According to r²SCAN+D3(BJ), substitutional Sr on the Ba site in BaPdTe [P6_3/mmc, #194] (1 in 8) has a substitution energy of 0.2 eV.

According to MACE-MPA-0 (machine-learned potential), substitutional P on the S site in CaAg2GaS4 [I-42m, #121] (1 in 16) has a substitution energy of 1.6 eV.

According to DFT (r2SCAN), Ca4In2O (001) [I4_1/amd, #141] (13.7 Å film) has a vacuum work function of 3.2 eV.

At the DFT (r2SCAN) level, Ca4SnP [P4/mmm, #123] shows an electronic density of states near the Fermi level (within about 0.4 eV) of 0.355 states/eV per atom.

At the DFT-PBEsol level, LaPdAs (11-20) [P6_3/mmc, #194] (4.4 Å film) shows a surface energy of 1.2 J/m2.

According to DFT (r2SCAN), the neutral Ag self-interstitial in SrAg4Ge2 [P2/m, #10] (28-atom cell) has an electronic density of states near the Fermi level (within about 0.4 eV) of 0.302 states/eV per atom.

According to DFT (r2SCAN), BaGa2O4 [Fd-3m, #227] has an average volume per atom of 13 Å3/atom.

According to DFT (r2SCAN), a (001)-oriented film of Cr3Co (about 8 Å thick ({110} on the underlying cubic axes), with Ni for the outermost Co) (remark: doubtful) has an electronic density of states near the Fermi level (within about 0.2 eV) of 0.895 states/eV per atom, a spin polarisation in the vicinity of the Fermi level of 29.11 % and a maximum site-projected spin moment of 2.893 μB.

At the DFT-PBEsol level, Tl substituting for Cd in Cd2SnO4 [Pbam] (1 in 8) shows a computed highest occupied to lowest unoccupied eigenvalue gap of 0.000 eV.

According to hybrid DFT (HSE06), substitutional Te on the Br site (4-fold site) in Na2FeBr4 [Cmmm, #65] (1 in 16) (remark: doubtful: this method may have relaxed the cell to another structure than the given one) has a computed maximum gap around the Fermi energy of 1.807 eV, a computed highest occupied to lowest unoccupied eigenvalue gap of 1.807 eV and a maximum site-projected spin moment of 3.847 μB.

At the rev-vdW-DF2+U level, Ba2TiNbO6 [Fm-3m, #225] (remark: doubtful) shows an electronic density of states near the Fermi level (within about 0.4 eV) of 0.212 states/eV per atom.

At the HISS level, a neutral Ti-on-Mo antisite defect in Ti4NbMo3C4 [R3m, #160] (24-atom cell) shows an electronic density of states near the Fermi level (within about 0.4 eV) of 0.529 states/eV per atom.

At the MS0 level, the (010) surface of CaLaNiCu [Amm2] (7.9 Å film) shows an electronic density of states near the Fermi level (within about 0.2 eV) of 0.859 states/eV per atom.

At the optB88-vdW level, Pd3Se (100) [Cmcm, #63] (7.7 Å film) (remark: doubtful: it includes the strain energy of another functional's geometry) shows a surface energy of 1.4 J/m2.

At the PET-OMat-S (machine-learned potential) level, CrRu5 [Cm, #8] shows a G_Hill of 154.6 GPa, a Hill Young's modulus EH of 391.1 GPa, a Hill-averaged Poisson ratio of 0.265, a polycrystalline longitudinal sound velocity of 6.496 km/s, a transverse elastic wave velocity in the polycrystal of 3.673 km/s and a Debye temperature ΘD from the average sound velocity of 511.3 K.

At the DFT-PBEsol level, Mn3Ni [I4/mmm, #139] (remark: doubtful) shows an electronic density of states near the Fermi level (within about 0.2 eV) of 1.098 states/eV per atom, a mean Fermi speed of 2.862 10⁵ m/s, a spin polarisation in the vicinity of the Fermi level of 33.67 %, a G_Hill of 138.0 GPa, a Hill Young's modulus EH of 335.0 GPa and a C11 of 305.1 GPa.

According to MS-PBEl, Ag substituting for Ir in YIrAl4Si2 [P4/mmm] (1 in 4) has an electronic density of states near the Fermi level (within about 0.4 eV) of 0.322 states/eV per atom.

According to PBEsol+D3, a neutral vacancy on the Sr sublattice (9-fold site) in Sr2HgP2 [Cmc2_1, #36] (30-atom cell) has a computed maximum gap around the Fermi energy of 0.487 eV and a computed highest occupied to lowest unoccupied eigenvalue gap of 0.000 eV.

According to DFT-PBEsol, ScAl2GaO6 [R3] has a hole effective mass (harmonic mean over directions) of 1.631 m_0, a G_Hill of 106.2 GPa, a Hill Young's modulus EH of 273.9 GPa, a C11 of 389.1 GPa, a C12 of 174.3 GPa and a C13 of 123.3 GPa.

According to DFT (r2SCAN), LaPd2F8 [C2/m, #12] has a lattice constant a of 7.957 Å, a unit cell dimension b of 7.817 Å and a unit-cell edge length c of 5.763 Å.

According to HISS, SrAg2Te2 (11-20) [P-3m1, #164] (11.6 Å film) has a CBM depth below vacuum of 2.8 eV.

According to SOGGA, Mg8Ga (001) [I4/mmm, #139] (4.4 Å film) (remark: doubtful: it includes the strain energy of another functional's geometry) has a surface energy of 0.8 J/m2.

According to DFT (r2SCAN), a (0001)-oriented film of CaAu3Zn3 (about 10 Å thick (on the ordered crystal's own axes)) has a vacuum work function of 3.4 eV.

At the HISS level, Mg3Ga (11-20) [P-6m2, #187] (4.8 Å film) shows an electronic density of states near the Fermi level (within about 0.2 eV) of 0.326 states/eV per atom.

At the DFT (r2SCAN) level, a neutral Ni-on-As antisite defect (next to 3 Co and 6 Ni) in CoNiAs [P-62m, #189] (27-atom cell) (remark: doubtful) shows an electronic density of states near the Fermi level (within about 0.4 eV) of 0.686 states/eV per atom, a spin polarisation in the vicinity of the Fermi level of -22.23 %, a net spin magnetisation per cell of 6.94 μB and a maximum site-projected spin moment of 1.761 μB.

At the DFT (r2SCAN) level, Sc3NiZn2 [P2/m, #10] shows a bulk modulus B0 of 91 GPa.

According to r²SCAN+D3(BJ)-ATM, Al2V2O7 (001) [C2/c, #15] (4.8 Å film) has an ionization energy of 5.3 eV.

At the DFT (r2SCAN) level, a neutral Xe interstitial in Hf5IrGa2 [Fmmm] (32-atom cell) shows an electronic density of states near the Fermi level (within about 0.4 eV) of 0.793 states/eV per atom.

According to hybrid DFT (HSE06), Cs3KNa4Se2Te2 [I4mm, #107] (remark: doubtful: it includes the strain energy of another functional's geometry) has an energy relative to the composition-weighted average of K2Na2SeTe and Cs2Na2SeTe in their P4mm forms of 4.424 meV per atom.

According to DFT (r2SCAN), a neutral vacancy on the Mn sublattice in MnIr3Al2 [P4/mmm, #123] (24-atom cell) (remark: doubtful: the result may have an error that comes from the set-up or the analysis) has a mean outward relaxation of the nearest neighbours around the defect of -0.038 Å.

At the WC level, Sr2LuNbO6 [P2_1/c, #14] shows a computed maximum gap around the Fermi energy of 3.127 eV and a computed highest occupied to lowest unoccupied eigenvalue gap of 3.127 eV.

At the r²SCAN+rVV10 level, a neutral vacancy on the Ge sublattice (next to 3 Ge and 1 Si) in Ge3Si [Pmmn, #59] (32-atom cell, Si-rich) (remark: doubtful: it includes the strain energy of another functional's geometry) shows an E_form of 3.4 eV.